DFT results

We ran PBEsol on the band of the antisymmetric Si-C stretch of CH3 bonded to Si (mixed with the rock of CH3 bonded to Si; motion of the slab's own bonds; the lower in wavenumber of 2 such; one mode per cell) at the reacting site after the step N-H* + SiMe3(NMe2) → N-SiMe3* + HNMe2 on α-cristobalite SiO$_{2}$(101) at a coverage of 4.9 NH$_{2}$ nm⁻² (simulation cell of 1.6 nm²) (remark: not checked against measurements; one of several forms of this termination; the product may have lower forms; less sure, as it couples to atoms that were held; rough, from few k-points) and found that its integrated IR absorption intensity per cell, summed over both in-plane polarisations is 73 km/mol.

We ran rev-vdW-DF2 on the band of the Si-H stretch of SiH bonded to three Si (one mode per cell) at the reacting site after the step O-H* + HfCl4 → O-HfCl3* + HCl on dimerized Si(100)-(2×1) slab with one Si–OH and one Si–H bond per dimer (all Si–OH on the same side of the row) (simulation cell of 1.2 nm²) (remark: not checked against measurements; the product may have lower forms) and found that its IR intensity per cell with the field normal to the surface is 5.4 km/mol.